Compound, Symmetry, Case, Theory, Remark, Result
Sc₅IrAu₄, P4/mmm, -, DFT (r2SCAN), -, elastic shear modulus 38.3 GPa; Young's modulus of elasticity 104 GPa; transverse contraction ratio 0.36; calculated density 10.6 g/cm3; bulk modulus under hydrostatic loading 126 GPa; elastic anisotropy (universal index) 1.3
YMnC₂, P6₃/mmc, -, DFT (r2SCAN), -, electric field gradient V_zz at C -1.34 ×10²¹ V/m²; EFG asymmetry parameter η at the C site 0.00
LiCm5S8, I-4, -, DFT (r2SCAN), -, CBM effective mass 0.80 m₀
AgTa₃O₈, Ibam, -, hybrid DFT (HSE06), -, theoretical E_g 3.71 eV
NiVO4, Cm, -, r2SCAN+U, -, cell volume per atom 9.9 Å³ per atom
RhSb, Pnma, Sb-121 Moessbauer spectrometry, DFT (r2SCAN), -, "δ_IS (Sb, rel. to InSb) 0.92 mm/s; Sb quadrupole coupling constant -5.88 mm/s; electric field gradient V_zz at Sb 13.4 ×10²¹ V/m²; EFG asymmetry parameter η at the Sb site 0.73"
Ca₂MgPt₄Sb₃, P4̄m2, -, DFT (r2SCAN), -, interband contribution to ε_2 at 0.5 eV 52; interband contribution to ε_2 at 0.75 eV 34; interband contribution to ε_2 at 1 eV 16; interband contribution to ε_2 at 1.25 eV 15; interband contribution to ε_2 at 1.5 eV 16; interband contribution to ε_2 at 2 eV 9.3
Y₃PdCu₂Al₃, P6̄2m, -, DFT (r2SCAN), -, interband contribution to ε_2 at 3 eV 12; interband contribution to ε_2 at 5 eV 7.7
AgBi₂F₁₁, Ibam, -, DFT (r2SCAN), -, Ag 4d electron count per atom (filled states) 9.6; occupied Ag 4d band centre relative to E_F -0.75 eV; Bi 6s electron count per atom (filled states) 1.1; occupied Bi 6s band centre relative to E_F -9.44 eV; Bi 6p electron count per atom (filled states) 0.8; occupied Bi 6p band centre relative to E_F -5.09 eV
La₂Te₅, Cmcm, -, r2SCAN+rVV10, -, occupied Te 5p band centre relative to E_F -2.68 eV
NiAsO₄·H₂O, C2/c, -, r2SCAN+U, -, DOS effective mass m_d* of the conduction band 5.1 m₀; effective DOS N_c (T = 300 K) 2.9e+20 per cm³; energy difference from the first conduction band to the next with the same spin 1.65 eV; effective mass (holes) 3.0 m₀; m_h* (DOS) 3.0 m₀; effective density of states in the valence band at 300 K 1.3e+20 per cm³
Dy₃Au₃Sb₄, I4̄3d, -, DFT (r2SCAN), -, electric field gradient V_zz at Sb -23.2 ×10²¹ V/m²; EFG asymmetry parameter η at the Sb site 0.00; absolute value of the nuclear quadrupole coupling constant of antimony 305 MHz; highest zero-field quadrupole resonance frequency of the Sb nuclei 91.4 MHz
Fr₃LaF₆, C2/m, -, DFT (r2SCAN), -, CBM effective mass 0.44 m₀
Tl₃Re₂NBr₁₀, I4/mmm, -, r2SCAN+rVV10, -, electric field gradient V_zz at Re -22.2 ×10²¹ V/m²; EFG asymmetry parameter η at the Re site 0.01; absolute value of the nuclear quadrupole coupling constant of rhenium 1041 MHz; highest zero-field quadrupole resonance frequency of the Re nuclei 312 MHz; electric field gradient V_zz at N -5.42 ×10²¹ V/m²; EFG asymmetry parameter η at the N site 0.00
Zr₅C₄O, R3̄m, -, DFT (r2SCAN), -, elastic stiffness constant C11 442 GPa; elastic stiffness constant C12 107 GPa; elastic stiffness constant C13 119 GPa; elastic stiffness constant C33 395 GPa; elastic stiffness constant C44 146 GPa; elastic stiffness constant C14 5.6 GPa
YAuSnTe₃, Cmcm, -, r2SCAN+rVV10, -, Re(ε) at 633 nm 22; ε″(633 nm) 19
LaSiBi, Cmcm, -, r2SCAN+rVV10, -, B_0 42 GPa
PrIr2Ge2, P4/nmm, -, DFT (r2SCAN), -, Ge 4p electron count per atom (filled states) 2.7; occupied Ge 4p band centre relative to E_F -3.96 eV
ScTi₂AuN, P4/mmm, -, DFT (r2SCAN), -, unscreened Drude plasma energy 2.37 eV; lowest plasmon excitation energy 13.69 eV; solar absorptance at zero transmittance 47 %; visible light transmittance of a 10 nm film 24 %; mean imaginary part of the interband dielectric function from 800 to 2500 nm 29
AcBiAs2, Pm, -, r2SCAN+rVV10 shifted to the HSE06 gap, -, "n (E ∥ b, λ = 589 nm) 3.73; 589 nm refractive index along an indicatrix axis inclined at 14° to a 4.33; refractive index (589 nm, 19° from c) 5.82"
ordered Rb₀.₂₅K₀.₇₅O₂, I4/mmm, -, DFT (r2SCAN), -, CBM effective mass 6.20 m₀
Ti₄W₂Ge₅, Ibam, -, DFT (r2SCAN), -, CIELAB lightness L* 76; CIELAB a* 1; CIE 1976 b* coordinate 3; colour coordinate C* (CIELAB) 3
SrAu₄Sn, C2/m, -, DFT (r2SCAN), -, minimum Au–Au interatomic distance 2.76 Å; minimum Au–Sn interatomic distance 2.76 Å; minimum Sr–Au interatomic distance 3.30 Å
Sr₂Ag₆Sn, P3̄m1, -, DFT (r2SCAN), "metallic, and in good metals electrons carry most of the heat", ratio of bulk to shear moduli (K/G) 6.61; v_l 3.03 km s⁻¹; transverse acoustic velocity 1.08 km s⁻¹; Debye-averaged speed of sound 1.22 km s⁻¹; θ_Debye 128 K; κ_min 0.36 W/m·K